Relaxed structures from a DFT study of HCl adsorbed on Al-terminated Al3Ta(110) precovered with 9.3 C per nm²

They can include metastable forms and reference structures, such as a clean host or a free molecule. Learned potentials proposed many of the starting structures, and made any amorphous part.

A slab (Al66C13ClHTa18), relaxed in rev-vdW-DF2 with the first 48 atoms held:
99
Lattice="10.8783 0 0 -2.7196 12.8247 0 0 0 25" pbc="T T F"
Al 1.36 2.138 6
Al 4.079 2.138 6
Al 6.799 2.138 6
Al 9.518 2.138 6
Al -1.36 6.412 6
Al 1.36 6.412 6
Al 4.079 6.412 6
Al 6.799 6.412 6
Al -1.36 10.687 6
Al 1.36 10.687 6
Al 4.079 10.687 6
Al 6.799 10.687 6
Al 0 0 7.36
Ta 2.72 0 7.36
Al 5.439 0 7.36
Ta 8.159 0 7.36
Ta 0 4.275 7.36
Al 2.72 4.275 7.36
Ta 5.439 4.275 7.36
Al 8.159 4.275 7.36
Al 0 8.55 7.36
Ta 2.72 8.55 7.36
Al 5.439 8.55 7.36
Ta 8.159 8.55 7.36
Al 1.36 2.138 8.72
Al 4.079 2.138 8.72
Al 6.799 2.138 8.72
Al 9.518 2.138 8.72
Al -1.36 6.412 8.72
Al 1.36 6.412 8.72
Al 4.079 6.412 8.72
Al 6.799 6.412 8.72
Al -1.36 10.687 8.72
Al 1.36 10.687 8.72
Al 4.079 10.687 8.72
Al 6.799 10.687 8.72
Ta 0 0 10.079
Al 2.72 0 10.079
Ta 5.439 0 10.079
Al 8.159 0 10.079
Al 0 4.275 10.079
Ta 2.72 4.275 10.079
Al 5.439 4.275 10.079
Ta 8.159 4.275 10.079
Ta 0 8.55 10.079
Al 2.72 8.55 10.079
Ta 5.439 8.55 10.079
Al 8.159 8.55 10.079
Al 1.21 2.112 11.212
Al 4.024 2.186 11.247
Al 9.43 2.067 11.314
Al 6.69 2.19 11.278
Al 6.876 6.399 11.345
Al 4.207 6.391 11.389
Al 4.194 10.725 11.411
Al -1.251 6.336 11.519
Al -1.294 10.679 11.509
Al 6.908 10.659 11.462
Al 1.442 6.313 11.584
Al 1.41 10.759 11.625
Ta 2.51 0.415 12.696
Ta -0.07 3.957 12.667
Ta 8.316 8.396 12.737
Ta 5.349 4.183 12.833
Ta 7.804 0.301 12.916
Al 8.084 3.75 12.904
Al 10.781 0.167 13.009
Al 2.568 3.566 12.979
Al 0.278 8.569 13.033
Ta 3.123 8.578 13.043
Al 5.147 0.951 13.278
C 1.136 2.107 13.337
C 6.682 2.27 13.381
C 1.803 7.069 13.543
C 4.945 10.939 13.517
Al 5.879 9.207 13.64
Al 6.21 6.673 13.827
C -1.24 7.225 13.779
C 1.611 10.101 13.798
Al 3.129 11.389 13.969
Al 0.348 6.038 14.211
C 4.578 7.777 14.232
C 9.282 0.725 14.268
C 3.839 4.233 14.336
C 6.999 4.901 14.298
Al 3.446 6.167 14.347
C -1.381 12.069 14.28
Al 8.46 10.419 14.372
Al 8.74 5.649 14.635
Al 0.489 11.535 14.623
C 3.738 0.686 14.691
C -0.68 4.299 14.662
Al -0.439 2.306 14.869
Al 6.177 11.714 15.06
Al 1.765 0.999 15.249
Al 6.656 3.169 15.221
Al 4.162 2.544 15.423
H 1.447 9.161 15.494
Cl 1.021 8.648 16.679

A slab (Al66C13ClHTa18), relaxed in rev-vdW-DF2 with the first 48 atoms held:
99
Lattice="10.8783 0 0 -2.7196 12.8247 0 0 0 25" pbc="T T F"
Al 1.36 2.138 6
Al 4.079 2.138 6
Al 6.799 2.138 6
Al 9.518 2.138 6
Al -1.36 6.412 6
Al 1.36 6.412 6
Al 4.079 6.412 6
Al 6.799 6.412 6
Al -1.36 10.687 6
Al 1.36 10.687 6
Al 4.079 10.687 6
Al 6.799 10.687 6
Al 0 0 7.36
Ta 2.72 0 7.36
Al 5.439 0 7.36
Ta 8.159 0 7.36
Ta 0 4.275 7.36
Al 2.72 4.275 7.36
Ta 5.439 4.275 7.36
Al 8.159 4.275 7.36
Al 0 8.55 7.36
Ta 2.72 8.55 7.36
Al 5.439 8.55 7.36
Ta 8.159 8.55 7.36
Al 1.36 2.138 8.72
Al 4.079 2.138 8.72
Al 6.799 2.138 8.72
Al 9.518 2.138 8.72
Al -1.36 6.412 8.72
Al 1.36 6.412 8.72
Al 4.079 6.412 8.72
Al 6.799 6.412 8.72
Al -1.36 10.687 8.72
Al 1.36 10.687 8.72
Al 4.079 10.687 8.72
Al 6.799 10.687 8.72
Ta 0 0 10.079
Al 2.72 0 10.079
Ta 5.439 0 10.079
Al 8.159 0 10.079
Al 0 4.275 10.079
Ta 2.72 4.275 10.079
Al 5.439 4.275 10.079
Ta 8.159 4.275 10.079
Ta 0 8.55 10.079
Al 2.72 8.55 10.079
Ta 5.439 8.55 10.079
Al 8.159 8.55 10.079
Al 1.278 2.081 11.223
Al 4.008 2.122 11.335
Al 9.353 2.051 11.273
Al 6.641 2.192 11.291
Al 4.157 6.421 11.39
Al 6.845 6.431 11.38
Al -1.228 10.707 11.402
Al 4.129 10.773 11.397
Al -1.29 6.286 11.524
Al 1.426 6.349 11.528
Al 1.413 10.696 11.492
Al 6.981 10.733 11.464
Ta -0.097 3.824 12.707
Ta 8.362 8.407 12.749
Al 10.637 0.327 12.842
Ta 2.973 8.595 12.781
Ta 2.463 0.294 12.913
Ta 5.355 4.223 12.854
Ta 7.502 0.305 12.953
Al 2.538 3.707 12.987
Al 8.082 3.732 12.98
Al 0.157 8.541 13.046
Al 5.601 9.15 13.141
C 1.127 2.069 13.301
C 6.612 2.301 13.411
C 4.498 10.924 13.444
C 1.691 7.184 13.459
C 7.33 10.092 13.591
Al 4.965 1.134 13.665
C -1.256 7.06 13.708
Al 6.07 6.683 13.878
Al 2.617 11.21 13.975
Al -1.633 10.544 14.069
C 9.18 0.482 14.209
C 3.801 4.552 14.232
Al 0.369 5.949 14.219
C 6.916 4.95 14.275
C 4.526 7.869 14.388
C 9.79 4.059 14.496
Al 6.213 11.391 14.478
Al 3.184 6.391 14.56
Al 8.64 5.666 14.654
C -0.969 12.147 14.791
Al 10.092 2.122 14.986
C 3.591 1.347 15.083
Al 1.595 1.248 15.311
Al 6.743 3.239 15.296
H 4.624 8.481 15.309
Al 4.19 3.137 15.541
Al 0.874 12.227 15.497
Cl 1.457 6.012 16.287

A slab (Al66C13ClHTa18), relaxed in rev-vdW-DF2 with the first 48 atoms held:
99
Lattice="10.8783 0 0 -2.7196 12.8247 0 0 0 25" pbc="T T F"
Al 1.36 2.138 6
Al 4.079 2.138 6
Al 6.799 2.138 6
Al 9.518 2.138 6
Al -1.36 6.412 6
Al 1.36 6.412 6
Al 4.079 6.412 6
Al 6.799 6.412 6
Al -1.36 10.687 6
Al 1.36 10.687 6
Al 4.079 10.687 6
Al 6.799 10.687 6
Al 0 0 7.36
Ta 2.72 0 7.36
Al 5.439 0 7.36
Ta 8.159 0 7.36
Ta 0 4.275 7.36
Al 2.72 4.275 7.36
Ta 5.439 4.275 7.36
Al 8.159 4.275 7.36
Al 0 8.55 7.36
Ta 2.72 8.55 7.36
Al 5.439 8.55 7.36
Ta 8.159 8.55 7.36
Al 1.36 2.138 8.72
Al 4.079 2.138 8.72
Al 6.799 2.138 8.72
Al 9.518 2.138 8.72
Al -1.36 6.412 8.72
Al 1.36 6.412 8.72
Al 4.079 6.412 8.72
Al 6.799 6.412 8.72
Al -1.36 10.687 8.72
Al 1.36 10.687 8.72
Al 4.079 10.687 8.72
Al 6.799 10.687 8.72
Ta 0 0 10.079
Al 2.72 0 10.079
Ta 5.439 0 10.079
Al 8.159 0 10.079
Al 0 4.275 10.079
Ta 2.72 4.275 10.079
Al 5.439 4.275 10.079
Ta 8.159 4.275 10.079
Ta 0 8.55 10.079
Al 2.72 8.55 10.079
Ta 5.439 8.55 10.079
Al 8.159 8.55 10.079
Al 1.214 2.104 11.211
Al 4.021 2.188 11.248
Al 9.425 2.065 11.312
Al 6.688 2.196 11.282
Al 6.875 6.401 11.346
Al 4.204 6.397 11.396
Al 4.193 10.725 11.408
Al -1.249 6.339 11.511
Al -1.302 10.671 11.503
Al 6.904 10.656 11.456
Al 1.441 6.327 11.595
Al 1.411 10.753 11.597
Ta 2.507 0.405 12.712
Ta -0.069 3.948 12.652
Ta 8.311 8.394 12.746
Ta 5.342 4.186 12.836
Ta 7.782 0.288 12.903
Al 8.089 3.756 12.927
Al 10.771 0.144 12.976
Al 2.564 3.574 12.98
Al 0.276 8.594 13.082
Ta 3.11 8.587 13.056
Al 5.143 0.971 13.284
C 1.14 2.104 13.331
C 6.691 2.275 13.389
C 4.914 10.931 13.515
C 1.783 7.093 13.585
Al 5.869 9.212 13.646
C 1.584 10.153 13.703
Al 6.194 6.681 13.825
C -1.252 7.245 13.816
Al 3.104 11.402 13.967
C 9.281 0.7 14.237
Al 0.322 6.019 14.163
C 4.57 7.787 14.243
C 3.833 4.238 14.34
C 6.979 4.91 14.301
Al 3.44 6.172 14.34
C -1.38 12.062 14.255
Al 8.425 10.433 14.375
C -0.753 4.278 14.618
C 3.731 0.687 14.693
Al 8.707 5.675 14.659
Al 0.48 11.518 14.664
Al -0.474 2.287 14.829
Al 6.159 11.711 15.052
Al 1.751 1.002 15.238
Al 6.651 3.175 15.229
Al 4.156 2.549 15.432
H -0.025 1.05 17.116
Cl 10.096 0.56 18.103
